DFT results

With r2SCAN on HSE06 geometries, we obtain for Pt substituting for Zr in monoclinic zirconia [P21/c] (charge -3, spin 1/2, about C1 symmetry, nucleus: Pt with 4 O at 2.02 to 2.33 Å and 1 Zr at 2.79 Å, part of the defect and with the most spin) (remark: this charge is never the stable one) a net spin on the atom (in its Voronoi cell) of 0.611 electrons.
With RPBE//rev-vdW-DF2, we obtain for the AlI adsorbate on the RhAl(110) slab with mixed Al–Rh termination and a pre-existing P adlayer of 7.9 atoms/nm² (supercell area of 1.01 nm²) (remark: the same calculation in rev-vdW-DF2 missed its lab check on clean surfaces; the surface itself rearranges; the layer rearranges into a lower form than its reference; the search may have missed a lower arrangement of the layer) an adsorption energy (negative if bound) of -1.60 eV and a change in adsorption energy from the clean surface (positive if weaker) of 1.09 eV.